At the r2SCAN level, Ag2BaSnS4 (C2/m) shows a mean distance d_avg of the 6 nearest atoms from the Ba site of 3.128 Å. At the PBEsol level, Ba2BiTaO6 (P21/c) shows a mean distance d_avg of the 6 nearest atoms from the Ba site of 2.845 Å.